Simulation summary

| crystal | space group | case | functional | remark | mean electron mass [electron masses] |
|---|---|---|---|---|---|
| Ga2PCl | P-6m2 | - | vdW-DF-C09 | - | 0.72 |
| ZnSn5O6 | P4mm, #99 | - | r²SCAN+D3(BJ) | - | 0.38 |
| PbB2SnO6 | R-3, #148 | - | PBEsol | - | 0.51 |
| MgHgW2O8 | P2 | - | TPSS | doubtful | 1.68 |
| AlGaO3 | R3c, #161 | - | LDA | - | 0.33 |
| cubic perovskite CsSrF3 | - | - | PBEsol | - | 0.46 |
| In2SeS | P-1 | - | PBE+D3 | - | 0.25 |
| Ga5AlAs6 | P3m1, #156 | uniaxially strained by -1.6% along [1-100] | PBE | - | 0.03 |
| Sr2HfTiO6 | P4/mmm | +1% uniaxial strain along [100], other dimensions held | r2SCAN | - | 0.75 |
| Tl3AsSe2S | Cm | +2.25% biaxial strain in the (001) plane | LDA | doubtful: the gap is so narrow that the bands may be inverted | 0.26 |
| NaHHf2O5 | Cm, #8 | - | r²SCAN+D3(BJ) | - | 0.64 |
| GeBi3SbTe7 | P3m1, #156 | pressure: 1 GPa | GLLB-SC | - | 0.13 |
| Cs2SnZnBr6 | I4/m | - | PBE+D3 | - | 0.24 |
| CsRbSiBrI5 | Imm2, #44 | +0.8% isotropic strain within the (001) plane | r2SCAN | - | 0.34 |
| ordered In0.5Ga0.5AlO3 | Cm, #8 | - | PBEsol+D3(BJ) | - | 0.30 |
| AsSbSTe2 | R3m, #160 | - | r2SCAN | - | 0.16 |
| NaBrF2 | R-3m, #166 | - | PBE+SOC | - | 1.13 |
| Rb2LiVS4 | Fddd, #70 | at the lattice parameters of Cs2LiVS4 | PBEsol | - | 1.79 |
| ScGa2AlO6 | Cm, #8 | +1.5% isotropic strain within the (001) plane | LDA | - | 0.36 |
| Ge2SSe | P1 | - | rVV10 | - | 0.31 |
| Ge2SiN4 | Imma, #74 | +3.6% shear deformation between [001] and [100] | LDA | - | 0.36 |
| ordered ZnS0.75Te0.25 | Cm, #8 | - | PBEsol | - | 0.15 |
| InAl3O6 | Cm | -0.75% biaxial strain in the (100) plane | WC | - | 0.34 |
| ordered Ga1.5Al0.5O3 | R3, #146 | - | PBEsol | - | 0.27 |